[DFT (r2SCAN)] tetragonal AsClNbO5Rb (P4/nmm, no. 129): ρ = 3.53 g/cm3